According to r2SCAN, the TaY/amorphous Al2O3 interface (remark: a learned potential made the glass; this method failed a lab check: effective work function on HfO₂) has an eWF of 3.45 eV.
At the r2SCAN level, ZrCoZn (space group Cmcm) shows a shear modulus of 66 GPa and a Young's modulus E of 170 GPa.